First-principles data

We ran r²SCAN on Sc$_{5}$Se$_{6}$ (131) (C2/m) and found that its surface energy γ is 0.50 J m-2.
We ran at 0 K, r2SCAN+rVV10 on ordered CdTe$_{0.25}$S$_{0.75}$ (P-43m) and found that its largest linear electro-optic coefficient at constant strain is 3.42 pm/V, its maximum clamped electro-optic figure of merit n³r is 51.7 pm/V and its maximum ratio of clamped n³r to the dielectric constant in the field direction is 5.37 pm/V.
We ran HISS on SiSe2 (P21/c) and found that its theoretical bandgap energy E$_{g}$ from HISS is 3.53 eV and its theoretical HISS minimum direct gap minus fundamental gap is 0.00 eV. When SiSe2 (phase not stated) is measured, the band gap is 2.4 eV.
We ran HSE06+D3 on Na$_{2}$PbP$_{2}$O$_{7}$ (P-1) and found that its theoretical E$_{gap}$ is 5.64 eV.
When AgNb3O8 (Ibam) is calculated with r²SCAN, the lattice thermal conductivity along the most conductive direction at 300 K (BTE, r2SCAN) is 2.37 W/mK.
When layered perovskite SRO214 (I4/mmm) is calculated with r²SCAN, the bulk modulus is 147 GPa.
We ran r2SCAN+rVV10 on Ag$_{2}$CdSnSeS$_{3}$ (Cm) and found that its V/N is 24.9 Å³ per atom.
When Cu$_{2}$MgGeTe$_{4}$ (I-42m) is calculated with r2SCANh, the theoretical E$_{gap}$ is 0.91 eV.
When Hf$_{6}$CoAl$_{2}$ (P-62m) is calculated with Ziman's formula (on r2SCAN's electron-phonon coupling, with PBEsol's spin-orbit correction), the relative temperature coefficient of the electron-phonon resistivity, d(ln ρ)/dT, at 300 K is 0.349 % per K.
When Heusler Cu$_{2}$HfAl (Fm-3m) is calculated with Meep, on r2SCAN, the 365 nm extinction ratio as a wire-grid polarizer is 33.3 dB and the wire grid polarizer transmission (365 nm) is 64 %.
We ran r²SCAN on the (10-11) surface of Hf5Sn3 (P63/mcm) and found that its surface energy γ is 1.71 J m-2.
We ran r²SCAN on Cs$_{2}$HfS$_{3}$ (Cmcm) and found that its a-axis lattice thermal conductivity at 300 K (r2SCAN, phonon BTE) is 0.39 W/mK, its lattice thermal conductivity along the b axis at 300 K (BTE, r2SCAN) is 0.46 W/mK, its c-axis lattice thermal conductivity at 300 K from the Boltzmann transport equation with r2SCAN is 1.15 W/mK, its phonon MFP at 50% of cumulative κ$_{L}$ at 300 K from the Boltzmann transport equation with r2SCAN is 4.5 nm, its average LTC at 300 K excluding isotope scattering, from r2SCAN Boltzmann transport calculations is 0.67 W/mK and its four-phonon contribution to the total scattering rate of heat-carrying phonons at 300 K (BTE, r2SCAN) is 19.7 %.
We ran r²SCAN on Sc$_{3}$TiO$_{6}$ (14-50) (R-3) (remark: may be polar) and found that its surface energy γ is 1.51 J m-2.
When AgMg$_{2}$InS$_{4}$ (Cm) is calculated with r²SCAN, the formation energy is -1.09 eV atom⁻¹.
When Ag$_{2}$HgSiTe$_{4}$ (I-42m) is calculated with Boltzmann equation in r2SCAN+rVV10, the relative coherence contribution to the lattice thermal conductivity at 300 K (BTE, r2SCAN) is 22.77 %, the ratio of maximum to minimum directional lattice thermal conductivity at 300 K from the Boltzmann transport equation with the r2SCAN functional is 1.20, the smallest principal value of the lattice thermal conductivity tensor at 300 K from the Boltzmann transport equation with r²SCAN is 0.40 W/mK, the average relative linewidth ⟨Γ/ω⟩ at 300 K from the r2SCAN phonon Boltzmann equation is 7.14 % and the r2SCAN BTE lattice thermal conductivity at 300 K, averaged over x, y and z is 0.45 W/mK.
We ran r2SCAN+U on Li$_{2}$Mg$_{5}$Si$_{4}$O$_{14}$ (P-1) (spin-paired calculation) and found that its shear modulus μ is 57.5 GPa and its Young's modulus is 141 GPa.